Compound; Symmetry; Theory; Result
MnSi15N32; #148; DFT (r2SCAN); "volumetric mass density 4.34 g/cm³; cohesive energy per atom 5.31 eV per atom"
Ga2Y; #141; DFT (r2SCAN); "volumetric mass density 6.06 g/cm³; E_hull (compound itself excluded from the hull) 14 meV per atom; cohesive energy per atom 4.03 eV per atom; DOS at the Fermi level 0.43 per eV per atom"
PdCu2Zn; P4/mmm; DFT (r2SCAN); "volumetric mass density 9.72 g/cm³; E_hull (compound itself excluded from the hull) 24 meV per atom; cohesive energy per atom 3.61 eV per atom; DOS at the Fermi level 0.20 per eV per atom"
Tb4O6Cl2; #12; hybrid DFT (HSE06); "volumetric mass density 6.44 g/cm³; E_hull (compound itself excluded from the hull) 6 meV per atom"
Al4SbSiTe3; #156; r2SCAN+D4; "volumetric mass density 3.97 g/cm³; E_hull (compound itself excluded from the hull) 37 meV per atom"
Ag2SrSiSe4; #23; r2SCAN+rVV10; "volumetric mass density 5.47 g/cm³; E_hull (compound itself excluded from the hull) -2 meV per atom; cohesive energy per atom 3.85 eV per atom"
Tl3VO4; I-43m; DFT (r2SCAN); "volumetric mass density 7.92 g/cm³; E_hull (compound itself excluded from the hull) 88 meV per atom; cohesive energy per atom 4.38 eV per atom"
RuRh4Pd2; R-3m; DFT-PBEsol; "volumetric mass density 12.51 g/cm³; E_hull (compound itself excluded from the hull) 32 meV per atom; DOS at the Fermi level 1.56 per eV per atom"
HfHgAl; P2/m; DFT (r2SCAN); "volumetric mass density 11.23 g/cm³; E_hull (compound itself excluded from the hull) 156 meV per atom; cohesive energy per atom 3.63 eV per atom; DOS at the Fermi level 0.59 per eV per atom"
MoW3V4O22; #1; r2SCAN+rVV10; "volumetric mass density 5.25 g/cm³; cohesive energy per atom 6.14 eV per atom"
La2MgSnO6; P21/c; r2SCAN+U; "volumetric mass density 6.61 g/cm³; E_hull (compound itself excluded from the hull) -13 meV per atom"
NaInTe2; I4/mcm; r2SCAN+rVV10; "volumetric mass density 5.29 g/cm³; E_hull (compound itself excluded from the hull) -20 meV per atom; cohesive energy per atom 2.93 eV per atom"
Bi3Se4; #166; rev-vdW-DF2; "volumetric mass density 7.69 g/cm³; E_hull (compound itself excluded from the hull) 51 meV per atom; DOS at the Fermi level 0.39 per eV per atom"
CaZn4S5; P213; r2SCAN+rVV10; "volumetric mass density 3.84 g/cm³; cohesive energy per atom 3.61 eV per atom"
SnIn15MgK15O32; #8; DFT (r2SCAN); "volumetric mass density 5.30 g/cm³; E_hull (compound itself excluded from the hull) 27 meV per atom; cohesive energy per atom 4.07 eV per atom"
TiCdTl2Te4; #121; r2SCAN+rVV10; "volumetric mass density 6.98 g/cm³; E_hull (compound itself excluded from the hull) 32 meV per atom; cohesive energy per atom 3.14 eV per atom"